Within transition-state theory on r²SCAN-D4//PBE0-D3(BJ), the gas-phase reaction TaO(OiPr)3 → TaO(OH)(OiPr)2 + propene (remark: not checked against measurements) is found to have a log10 of the high-pressure-limit rate constant in s⁻¹ at 200 °C of -9.6, a log10 of the high-pressure-limit rate constant in s⁻¹ at 300 °C of -5.3 and a log10 of the high-pressure-limit rate constant in s⁻¹ at 400 °C of -2.3.
Within r2SCAN, an O atom (neighbours Ga at 1.83 Å (which has 4 O), In at 2.15 Å (4 O), In at 2.22 Å (6 O), In at 2.31 Å (5 O); 2.43 Å from the defect) at an O vacancy (charge +1; the missing O was bonded to 2 In, 1 Ga and 1 Zn; nearest metals In at 1.9 Å, Zn at 2.3 Å, In at 2.8 Å, Ga at 3.3 Å and Ga at 3.4 Å) in InGaZnO4 (amorphous, quench rate = 270 K/ps) (remark: not checked against measurements; a learned potential made the glass; it may ionize in a larger cell; this form is never the stable one in HSE06) is found to have an isotropic ¹⁷O hyperfine constant a_iso of -91.0 MHz, a ¹⁷O hyperfine principal value (smallest in magnitude) of -78.0 MHz, a principal value of A(¹⁷O) with the second-largest magnitude of -78.0 MHz and a principal ¹⁷O hyperfine coupling constant of largest magnitude of -116 MHz.
*TiHCl → *TiCl + *H on the N/Ti-terminated TiN(100) facet was studied in r²SCAN+rVV10//rev-vdW-DF2 (remark: the same calculation in rev-vdW-DF2 missed its lab check; the saddle has no imaginary mode on a rigid slab), where its activation energy from the adsorbed reactant equals 1.54 eV.
Within r²SCAN+rVV10 + SOC, Fe_i (intralayer) in free-standing monolayer 2H-WS2 (remark: the same atoms are lower as another defect; such values missed their lab check) is found to have a trap level E_t − E_v (2+/+) of -0.70 eV, a trap depth E_c − E_t (2+/+) of 2.41 eV, a (+2/+1) charge transition level relative to the vacuum level of -6.42 eV, a trap level E_t − E_v (+/-) of 0.90 eV, a trap depth E_c − E_t (+/-) of 0.81 eV and a (+1/-1) charge transition level relative to the vacuum level of -4.82 eV.
Tungsten on the cadmium site (WCd) in hexagonal CdSe was studied in r²SCAN+rVV10, where its Q_Bader(W), q = +2 equals 1.38 e and its Q_Bader(W), q = +1 equals 1.23 e.
Within LDA, ZrO2 in the antipolar Pbca structure with a cation-site Si doping level of 6.25% (epitaxially strained to the (001) plane of the polar phase at 0% biaxial strain, in its own lowest-energy orientation, single Zr30Si2O64 SQS) (remark: not checked against measurements) is found to have a smallest of the three pseudocubic lattice parameters of 5.004 Å, an intermediate-length cell edge in the pseudocubic setting of 5.009 Å and a longest pseudocubic axis of 5.237 Å.
The etch step H(g) → H (on its neighbour Si), with the surface's Si-Si parted (the first reaction of H• near the Si-Si dimer bond of (*O)(*Si)(*SiH)SiH; O inserted in one of its back bonds) on H-terminated Si(100)-(2×1), one H per dimer atom (1.18 nm² surface cell) was studied in r²SCAN+rVV10 (remark: this method missed its lab check on barriers; another bond may react more easily; no saddle was found; semilocal DFT tends to lower or remove radicals' barriers), where its activation energy from the initial state equals 0.00 eV.
The reaction CF3COOH → O2CCF3* + H* (opening one of the surface's Si-O bonds) on methylated amorphous SiO2 (a model of SiOCH), with 2.8 Si-CH3 and 1.4 OH per nm² (1.45 nm² cell, gas at 10 Pa) was studied in transition-state theory on rev-vdW-DF2//r²SCAN+rVV10 (remark: this method missed its lab check on sticking probabilities; one patch of a glass that a learned potential made; the product can fall back, so it assumes a further step that takes 1 s; the slab may have a lower form; with estimated vibrations), where its log10 of net reaction events per site per second at 150 °C, disregarding competing reactions equals -16.9, its log10 of net reaction events per site per second at 250 °C, disregarding competing reactions equals -16.4, its log10 of net reaction events per site per second at 350 °C, disregarding competing reactions equals -16.0 and its log10 of net reaction events per site per second at 450 °C, disregarding competing reactions equals -15.8.